Calculated properties

Calculations on the (Al<sub>Si</sub> + S<sub>Si</sub>) complex in elemental silicon-I (charge 0, spin 1/2, about Cs symmetry, nucleus: Si with 3 Si at 2.32 Å, with the most spin) with DD-PBE0 on HSE06 geometries yield a net spin on the atom (in its Voronoi cell) of 0.316 electrons.